DFT results

[r2SCAN on HSE06 geometries] zinc-blende Si0.5Ge0.5, substitutional Co on the Si site (CoSi), an ordered alloy, charge 0, spin 1/2, about C3v symmetry, nucleus: Si with 4 Ge at 2.39 to 2.41 Å, 3.97 Å from the atom with the most spin, mean of 3 alike (remark: may be spin-contaminated; the isotropic part lacks core polarization): isotropic ²⁹Si hyperfine coupling a = -21.2 MHz, axial ²⁹Si hyperfine coupling b (A∥ = a + 2b) = -3.16 MHz
[r2SCAN on HSE06 geometries] 4H-SiC in P63mc, no. 186, interstitial Mo (Mo_i), 4H polytype, charge +2, spin 1, about Cs symmetry, nucleus: Si with 4 C at 1.86 to 1.88 Å, 3.97 Å from the atom with the most spin (remark: the ground state is unsure; the isotropic part lacks core polarization): isotropic ²⁹Si hyperfine coupling a = 6.02 MHz, axial ²⁹Si hyperfine coupling b (A∥ = a + 2b) = 0.14 MHz
[PBEsol on HSE06 geometries] Si, S–Se complex (SSi–SeSi), charge +1, spin 1/2, about C3v symmetry, nucleus: Si with 4 Si at 2.35 to 2.37 Å, 5.9 Å from the atom with the most spin, mean of 6 alike (remark: probably depends on the cell's size; sensitive to the k-mesh; the isotropic part lacks core polarization): isotropic ²⁹Si hyperfine coupling a = -10.8 MHz, axial ²⁹Si hyperfine coupling b (A∥ = a + 2b) = -0.30 MHz
[HSE06] quartz (SiO2) in P3221, no. 154, Mg–S complex (MgSi–SO), charge +1, spin 1/2, about C1 symmetry, nucleus: Si with 3 O at 1.59 to 1.61 Å and 1 S at 2.32 Å, 2.32 Å from the atom with the most spin (remark: this charge is never the stable one; the isotropic part lacks core polarization): isotropic ²⁹Si hyperfine coupling a = 15.8 MHz, axial ²⁹Si hyperfine coupling b (A∥ = a + 2b) = -0.90 MHz
[r2SCAN on HSE06 geometries] beta-Si3N4 in P63/m, Hf on Si's site next to a vacancy of N, charge -2, spin 1/2, on the N site with 3 Si at a mean 1.74 Å, about Cs symmetry, nucleus: Si with 4 N at 1.68 to 1.75 Å, 3.29 Å from the atom with the most spin (remark: the isotropic part lacks core polarization): isotropic ²⁹Si hyperfine coupling a = -40.9 MHz, axial ²⁹Si hyperfine coupling b (A∥ = a + 2b) = -1.79 MHz
[r2SCAN on HSE06 geometries] zircon-type HfSiO4, substitutional Ti on the Hf site (TiHf), charge -2, spin 1, about Cs symmetry, nucleus: Si with 4 O at 1.60 to 1.63 Å, 3.53 Å from the atom with the most spin (remark: the isotropic part lacks core polarization): isotropic ²⁹Si hyperfine coupling a = -4.29 MHz, axial ²⁹Si hyperfine coupling b (A∥ = a + 2b) = 0.40 MHz
[r2SCAN on HSE06 geometries] α-Al2O3 in R-3c, Si on Al's site next to Si on Al's site, charge -1, spin 1/2, about C3 symmetry, nucleus: Si with 3 O at 1.63 Å and 1 Si at 2.15 Å, part of the defect, 2.15 Å from the atom with the most spin (remark: this charge is never the stable one; the isotropic part lacks core polarization): isotropic ²⁹Si hyperfine coupling a = -5.56 MHz, axial ²⁹Si hyperfine coupling b (A∥ = a + 2b) = -1.09 MHz
[PBEsol on HSE06 geometries] GaP, Si–vacancy complex (SiGa–VP), charge -1, spin 1/2, about C1 symmetry, nucleus: Si with 3 P at 2.32 to 2.36 Å, part of the defect, 3.49 Å from the atom with the most spin (remark: a lower, rearranged state exists; the isotropic part lacks core polarization): isotropic ²⁹Si hyperfine coupling a = -116 MHz, axial ²⁹Si hyperfine coupling b (A∥ = a + 2b) = -3.84 MHz